O<sub>8</sub>WZr<sub>3</sub> in No. 1 / PBEsol (remark: doubtful: the cell and its end members may not have kept one structure) / mixing enthalpy with respect to P21/c ZrO<sub>2</sub> and P21/c WO<sub>2</sub>: 65.14 meV per atom